compound  space group  case  method  shortest N-C distance [Å]  distance of N from the nearest ideal C site [Å]
NbC (niobium monocarbide)  Fm-3m, #225  nitrogen interstitial defect, most stable site, N next to 1 C  DFT (r2SCAN)  1.31  1.03